{"compound": "interstitial H near the interface of nitrided SiO2 on Si(110)", "system": "9.4 Å into the Si from interface 1, bonded to 2 Si at charge +1, bonded to 1 Si at charge -1", "method": "HSE06", "remark": "one site in one model; shallow levels aren't counted; its depth differs with its charge", "equilibrium trap charge state with EF at Ev of Si [e]": 1, "defect charge state with the Fermi level at the Si conduction band edge [e]": -1}
{"compound": "O vacancy near the interfaces of HfO2 over SiO2 on Si(001)", "system": "4.6 Å into the amorphous HfO2 from interface 3, the second SiO2/HfO2 interface, bonded to 3 hafnium atoms", "method": "HISS", "remark": "one site in one model; shallow levels aren't counted; includes a wider rearrangement of the stack; a lower structure may be missing", "equilibrium trap charge state with EF at Ev of Si [e]": 2, "defect charge state with the Fermi level at the Si conduction band edge [e]": 0.00}